Simulation summary

Ba3HfTiMnO9 (space group P3m1) by LDA+U (remark: doubtful: it includes the strain energy of another functional's geometry) → energy relative to the composition-weighted average of Ba<sub>3</sub>Hf<sub>2</sub>MnO<sub>9</sub> and Ba<sub>3</sub>Ti<sub>2</sub>MnO<sub>9</sub> in their P-3m1 forms -0.297 meV/atom